DFT results

ordered ZnS₀.₅Se₀.₅ (space group P3m1), under biaxial strain of -3.6% in the (0001) plane, other dimensions fixed; MACE-MPA-0 (machine-learned potential); energy relative to the unstrained cell 29.37 meV/atom; mean in-plane stress, positive in tension -6.459 GPa
potassium manganese tantalum oxide (KMnTa₂O₇) (space group Pmc2₁); PBE+U; largest spin moment on one atom 4.070 μB